BaAgAl6 (space group P4/mmm)
functional: PET-OMAD-S (machine-learned potential)
elastic constant C44: 36.91 GPa
Poisson's ratio (Hill average): 0.274
longitudinal speed of sound in a polycrystal: 5.067 km/s
transverse speed of sound in a polycrystal: 2.826 km/s
elastic Debye temperature: 338.8 K

LaNd2SnO (space group P4/mmm)
functional: SevenNet-0 (machine-learned potential)
elastic constant C44: 11.13 GPa
Poisson's ratio (Hill average): 0.392
longitudinal speed of sound in a polycrystal: 3.600 km/s
transverse speed of sound in a polycrystal: 1.521 km/s
elastic Debye temperature: 175.0 K

Hg2ZnSTe2 (space group I-4m2, no. 119)
functional: optPBE-vdW
elastic constant C44: 17.69 GPa
Poisson's ratio (Hill average): 0.350
longitudinal speed of sound in a polycrystal: 2.961 km/s
transverse speed of sound in a polycrystal: 1.422 km/s
elastic Debye temperature: 150.8 K

CuTlS2 (space group P-4m2, no. 115)
functional: WC
elastic constant C44: 26.79 GPa
Poisson's ratio (Hill average): 0.356
longitudinal speed of sound in a polycrystal: 3.832 km/s
transverse speed of sound in a polycrystal: 1.813 km/s
elastic Debye temperature: 215.8 K

Ta2CoZn (space group P4/mmm, no. 123)
functional: PET-OMat-S (machine-learned potential)
elastic constant C44: 99.05 GPa
Poisson's ratio (Hill average): 0.350
longitudinal speed of sound in a polycrystal: 4.216 km/s
transverse speed of sound in a polycrystal: 2.025 km/s
elastic Debye temperature: 273.8 K

BaZnGe2O6 (space group R-3, no. 148)
functional: MACE-MPA-0 (machine-learned potential)
elastic constant C44: 16.87 GPa
Poisson's ratio (Hill average): 0.330
longitudinal speed of sound in a polycrystal: 5.500 km/s
transverse speed of sound in a polycrystal: 2.772 km/s
elastic Debye temperature: 377.8 K

Fe2AgAl3 (space group P4/mmm, no. 123)
functional: MACE-MPA-0 (machine-learned potential)
elastic constant C44: 79.27 GPa
Poisson's ratio (Hill average): 0.297
longitudinal speed of sound in a polycrystal: 5.839 km/s
transverse speed of sound in a polycrystal: 3.135 km/s
elastic Debye temperature: 442.4 K

NiMg3 (space group Pm-3m, no. 221)
functional: DFT-PBEsol
elastic constant C44: 56.04 GPa
Poisson's ratio (Hill average): 0.280
longitudinal speed of sound in a polycrystal: 5.706 km/s
transverse speed of sound in a polycrystal: 3.153 km/s
elastic Debye temperature: 404.8 K

NbSbO5 (space group P4/nmm, no. 129)
functional: PET-MAD-S 1.6 (machine-learned potential)
elastic constant C44: 42.24 GPa
Poisson's ratio (Hill average): 0.306
longitudinal speed of sound in a polycrystal: 5.706 km/s
transverse speed of sound in a polycrystal: 3.018 km/s
elastic Debye temperature: 415.2 K

ZrCr6Ge6 (space group P6/mmm, no. 191)
functional: PET-OMat-S (machine-learned potential)
elastic constant C44: 103.3 GPa
Poisson's ratio (Hill average): 0.235
longitudinal speed of sound in a polycrystal: 6.220 km/s
transverse speed of sound in a polycrystal: 3.660 km/s
elastic Debye temperature: 500.3 K

V6WFe (space group P4/mmm, no. 123)
functional: SevenNet-l3i5 (machine-learned potential)
elastic constant C44: 29.93 GPa
Poisson's ratio (Hill average): 0.405
longitudinal speed of sound in a polycrystal: 5.367 km/s
transverse speed of sound in a polycrystal: 2.142 km/s
elastic Debye temperature: 304.4 K

Sr2BiI (space group P4/mmm)
functional: WC
elastic constant C44: 8.77 GPa
Poisson's ratio (Hill average): 0.284
longitudinal speed of sound in a polycrystal: 3.078 km/s
transverse speed of sound in a polycrystal: 1.690 km/s
elastic Debye temperature: 167.5 K

LiHfIrGe (space group F-43m, no. 216)
functional: DFT-HSE06
elastic constant C44: 118.6 GPa
Poisson's ratio (Hill average): 0.285
longitudinal speed of sound in a polycrystal: 4.740 km/s
transverse speed of sound in a polycrystal: 2.599 km/s
elastic Debye temperature: 350.6 K

LiLuNiSi (space group F-43m, no. 216)
functional: DFT-PBEsol
elastic constant C44: 66.41 GPa
Poisson's ratio (Hill average): 0.262
longitudinal speed of sound in a polycrystal: 4.954 km/s
transverse speed of sound in a polycrystal: 2.813 km/s
elastic Debye temperature: 387.4 K

Pb3HgTe4 (space group R-3m)
functional: GFN1-xTB (tight binding)
remark: doubtful: the cell is unstable against strain in DFT
elastic constant C44: 81.18 GPa
Poisson's ratio (Hill average): 0.300
longitudinal speed of sound in a polycrystal: 3.886 km/s
transverse speed of sound in a polycrystal: 2.078 km/s
elastic Debye temperature: 223.8 K

W4CoP (space group P4/mcc, no. 124)
functional: PET-OMat-S (machine-learned potential)
elastic constant C44: 89.84 GPa
Poisson's ratio (Hill average): 0.341
longitudinal speed of sound in a polycrystal: 5.051 km/s
transverse speed of sound in a polycrystal: 2.481 km/s
elastic Debye temperature: 342.5 K